DFT results

At the r2SCAN+rVV10 level, a self-trapped hole polaron in BiAl2Sb [I-42d, tetragonal] (remark: no self-trapped carrier was found) shows an EST of 0.00 eV.